Calculated properties

In-Ga-O in the amorphous phase (In:Ga at. ratio 1:5), H atom (of a hydroxyl; nearest O at 0.964 and 2.70 Å; its O has Ga at 1.98 Å (which has 6 O), In at 2.23 Å (7 O)) at interstitial H (charge -1; as a hydroxyl; nearest metals Ga at 2.6 Å, In at 2.7 Å, Ga at 2.8 Å, Ga at 3.1 Å and Ga at 3.2 Å) | LAK on r2SCAN geometries (remark: such values missed their lab check, which had only other elements; a learned potential made the glass; metals trap two of the electrons, and in HSE06 such forms are almost never as stable as charge +1; includes a lasting rearrangement of the glass) | quadrupolar coupling C_Q(²H): 0.310 MHz | quadrupolar asymmetry parameter ηQ: 0.05
hydroxylated MgO(111) with 13.1 OH per nm² in bridging sites, etch step *Mg + *OH + HF(g) → *Mg-F + H2O(g) (HF turning OH into H2O), 0.91 nm² cell | r2SCAN+rVV10 | change in supercell dipole along the outward surface normal, from the pre-reaction surface to the post-reaction surface free of gaseous products: -0.14 e Å
an SnS-type monolayer of PbGeSSe (Ge and Se above, Pb and S below), uniform polarization reversal at fixed lattice, s is the path length over all atoms | r2SCAN+rVV10 (remark: not checked against measurements) | ΔE at s = 0.7 Å relative to the starting configuration: 46.2 meV per 4-atom cell | ΔE at s = 0.83 Å relative to the starting configuration: 12.6 meV per 4-atom cell | ΔE at s = 0.94 Å relative to the starting configuration: -0.1 meV per 4-atom cell
the product complex of the gas-phase ligand exchange WOF4 + GeH4 → WH(O)F3 + GeH3F, singlet | PW6B95-D3(BJ)//ωB97X-D3(BJ) (remark: not checked against measurements) | ΔH(298 K) relative to separated reactants: 30.4 kJ mol⁻¹
Mo-on-Mo(111) thermal ALD with a Mo(EtPh)2 dose ahead of each O2 dose, doses: 10 Pa for 2 s then 100 Pa for 10 s, with 5 s purges, PhEt: ethylbenzene | a mean-field microkinetic model on r2SCAN+rVV10//rev-vdW-DF2 (worse than guessing on published processes) (remark: this model missed its lab check; the growth of metal is probably false, as such processes give oxides; the precursor already loosens a ligand as it lands; the model has no sink for the precursor's carbon, so any that stays limits growth; saturation is unsure, as dense layers rebuild the surface; self-limited growth; growth that counts as self-limited may still rise with the dose) | net growth per cycle (GPC) of Mo at 400 °C: 11 atoms/nm²
GaN, P–Ca defect pair (P_N–Ca_Ga), net spin 1 μB at charge +2 and 0 μB at charge +1, in a metastable form at charge +2 | hybrid DFT (HSE06) (remark: it has rearranged away from the named sites; one charge is never the lowest (negative U); such barriers missed their lab check, and real ones can be far lower) | classical e⁻ capture barrier (CCD curve crossing, q_initial = +2): 1.33 eV | Marcus barrier for electron capture in charge state +2: 2.30 eV | classical h⁺ capture barrier (CCD curve crossing, q_initial = +1): 0.14 eV | hole capture barrier from Marcus theory (initial charge state +1): 0.14 eV
InAl3As4 in P-43m, B at the Al position, an ordered alloy, with the pure elements as reservoirs | rev-vdW-DF2 with HSE06 band edges (remark: not checked against measurements) | formation energy ΔEf with the Fermi level at the center of the bandgap: 2.00 eV | most stable charge state with the Fermi level at midgap: 0.00 e
gaseous SnCl4(SMe2), name: tetrachloro(dimethyl sulfide)tin | G0W0@ωB97X-D3(BJ)//ωB97X-D3(BJ) (remark: not checked against measurements) | binding energy of the occupied level numbered 2 from the HOMO, degenerate sets counted once: 11.2 eV | binding energy of the occupied level numbered 3 from the HOMO, degenerate sets counted once: 11.5 eV | binding energy of the occupied level numbered 4 from the HOMO, degenerate sets counted once: 11.9 eV | binding energy of the occupied level numbered 5 from the HOMO, degenerate sets counted once: 12.1 eV | binding energy of the occupied level numbered 6 from the HOMO, degenerate sets counted once: 12.4 eV | binding energy of the occupied level numbered 7 from the HOMO, degenerate sets counted once: 13.6 eV